We ran mTASK on BAl₄Sb₃As₂ (space group No. 160) and found that its calculated band gap is 0.00 eV.

We ran PBEsol+D3(BJ) on K2Cd2F4BrCl (space group I4mm) and found that its calculated band gap is 2.92 eV.

We ran MS0 on Cu₃Fe₃Sb₂As (space group No. 174) (remark: not the ground state) and found that its calculated band gap is 0.00 eV.

When Cd₂Mg₂Se₃Te (space group No. 6) is calculated with HISS, the calculated band gap is 2.29 eV.

We ran HSE on ScAlN2 (space group Pmc21) and found that its calculated band gap is 2.90 eV.

When GaRuMg (space group No. 47) is calculated with r2SCAN+rVV10, the calculated band gap is 0.00 eV.

When Zn₄V₃ (space group No. 191) is calculated with HISS, the calculated band gap is 0.00 eV.

When Al₄GaInN₆ (space group No. 156) is calculated with r2SCAN0, the calculated band gap is 3.53 eV.

We ran mTASK on Hg₄SSe₂Te (space group No. 156) and found that its calculated band gap is 0.00 eV.

We ran rev-vdW-DF2 on AlGaIn₂AsP₃ (space group No. 8) and found that its calculated band gap is 0.91 eV.

We ran r2SCAN+SOC on CuGeP₂ (space group No. 122) and found that its calculated band gap is 0.00 eV.

When InLiS₂ (space group No. 164) is calculated with SCAN0, the calculated band gap is 3.86 eV. In experiments on InLiS2 (Pna21), the band gap is 3.59 eV (298 K).